HSE06 predicts that CoIr2Pt(11-20) (space group R3m, no. 160) (slab thickness = 6.7 Å) has an average DOS within approximately ±0.2 eV of the Fermi level of 0.489 states/eV per atom, a DOS spin polarization near EF of 7.87 % and a highest spin moment of any atom of 2.450 μ_B.
PBEsol gives Co3GeNiSi(100) (space group Pmn2_1, no. 31) (slab thickness = 5.5 Å) an average DOS within approximately ±0.2 eV of the Fermi level of 1.080 states/eV per atom, a DOS spin polarization near EF of -47.00 % and a highest spin moment of any atom of 1.167 μ_B.
HSEsol predicts that a (110) film of Mg2Sc3Ni2 (about 11 Å thick (on the ordered crystal's own axes), with In for the outermost Mg) has an average DOS within approximately ±0.2 eV of the Fermi level of 0.531 states/eV per atom, a DOS spin polarization near EF of 7.44 % and a highest spin moment of any atom of 0.496 μ_B.
HISS+SOC gives Pd2SbSr(100) (space group Pnma, no. 62) (slab thickness = 3.9 Å) an average DOS within approximately ±0.2 eV of the Fermi level of 0.741 states/eV per atom.
HSE06 gives the (0001) surface of Pt7Pd2 (space group P-31m) (20.3 Å film) an average DOS within approximately ±0.2 eV of the Fermi level of 1.308 states/eV per atom.
HSE06 gives Li3NdBi2 (space group P-3m1) an average DOS within approximately ±0.2 eV of the Fermi level of 0.625 states/eV per atom, a DOS spin polarization near EF of 72.54 % and a highest spin moment of any atom of 3.483 μ_B.
LDA predicts that the (001) surface of LaRhSi (space group P213) (12.7 Å film) has an average DOS within approximately ±0.2 eV of the Fermi level of 0.622 states/eV per atom.
HSE06+D3(BJ) gives a nanosheet of Mo2NbS2Se4 (space group Cm, no. 8) (2L) an average DOS within approximately ±0.2 eV of the Fermi level of 0.344 states/eV per atom.